Calculated properties

* β-Si3N4(0001) with 6.0 OH and 6.0 NH per nm², carrying the product of O-H* + MoO2Br2 → O-MoO2Br* + HBr, H2 adsorbed, 1.50 nm² cell: ωB97M-V//r2SCAN+rVV10 (remark: not checked against measurements; the reference surface relaxed to a lower form; the slab has a lower form) energy of molecular adsorption, with negative values meaning bound -0.10 eV